First-principles data

DFT-HSE06 run on Cl-decorated dangling bond on an As atom bonded to two Ga and one In near the interface between Al₂O₃ and the In₀.₅Ga₀.₅As(110) substrate, 0.6 Å deep in In₀.₅Ga₀.₅As, from interface 1 at its top (110) face bordering Al₂O₃ (remark: one site in one model; the defect moves or rebonds away from this site; the site was built around H, so may be tight; a lower structure may be missing; the passivant doesn't stay bonded at the defect; not checked against measurements) finished: defect passivation energy with a reservoir of Cl₂ molecules and a mid-gap Fermi level in In₀.₅Ga₀.₅As (negative for an exothermic reaction) = -0.83 eV, passivation energy using HCl, liberating 1/2 H₂, negative when exothermic, with EF at gap centre of In₀.₅Ga₀.₅As = 0.15 eV
DFT-HSE06 run on Ga dangling bond with three N back-bonds plus an added Cl atom near the interface between Si₃N₄ and the polar faces of Al₀.₂₅Ga₀.₇₅N, depth 0.6 Å in Al₀.₂₅Ga₀.₇₅N from interface 1 between metal-polar (0001) Al₀.₂₅Ga₀.₇₅N and Si₃N₄ (remark: one site in one model; the site was built around H, so may be tight; a lower structure may be missing; the passivant also bonds to other atoms; not checked against measurements) finished: defect passivation energy with a reservoir of Cl₂ molecules and a mid-gap Fermi level in Al₀.₂₅Ga₀.₇₅N (negative for an exothermic reaction) = -1.13 eV, passivation energy using HCl, liberating 1/2 H₂, negative when exothermic, with EF at gap centre of Al₀.₂₅Ga₀.₇₅N = -0.15 eV